HSE06 hybrid DFT gives TiPtCu2 [I4/mmm] (remark: doubtful: it includes the strain energy of another functional's geometry) a heat of formation of -0.47 eV per atom.
HSE06 hybrid DFT predicts that BiAuTe2 [R-3m] has a heat of formation of -0.12 eV per atom.
r2SCAN meta-GGA gives Cr3WSi8 [C222] a heat of formation of -0.18 eV per atom.
MS1 predicts that LaAlSn [P-6m2] has a heat of formation of -0.66 eV per atom.